DFT results

We ran r2SCAN meta-GGA on BaY2O4 (Fd-3m) and found that its nearest neighbours (Y–O) is 2.30 Å and its nearest neighbours (Ba–O) is 2.51 Å.
When N on Se's site in Zr2SeS3 (C2/m) is calculated with r2SCAN+rVV10 with HSE06 band edges, the transition level above valence band (0/-1) is 0.01 eV and the transition level below conduction band (0/-1) is 1.33 eV.
When Sb3 Sc1 Te6 (No. 166) is calculated with r2SCAN+rVV10, the nearest neighbours (Sc–Te) is 2.93 Å and the nearest neighbours (Sb–Te) is 2.94 Å.
We ran r2SCAN with HSE06 band edges on Cr on Cu's site in 2H-CuInO2 (P63/mmc) and found that its unpaired electrons (charge +1) is 4 and its unpaired electrons (charge 0) is 5.
We ran r2SCAN meta-GGA on a single Ca ↔ In site swap in Ca9 In3 O2 (No. 12) (charge: 0) and found that its energy to exchange two nearby atoms is 2.37 eV.
When a substitutionally disordered alloy of InxAl1−xP (x = 0.369) (No. 216) is calculated with r2SCAN+rVV10, the volume is 22.1 Å³ per atom.
We ran DD-RSH-CAM on the point defect W_i in C-type Sc2O3 (remark: further charges may be stable) and found that its zero phonon line (hole capture at charge +2) is 3.89 eV, its relaxation energy (hole capture at charge +2) is 0.89 eV, its mean phonon energy (hole capture at charge +2) is 75 meV, its lower bound on the Huang Rhys factor (hole capture at charge +2) is 11.9, its classical barrier to nonradiative capture (hole capture at charge +2) is 2.51 eV and its emission peak if radiative (hole capture at charge +2) is 2.99 eV.
We ran HSE06 hybrid DFT on the (001) surface of AgSc(SO4)2 (C2/m) (ending in half a plane of Ag over O, from the bulk band edges) and found that its ionization energy is 7.11 eV.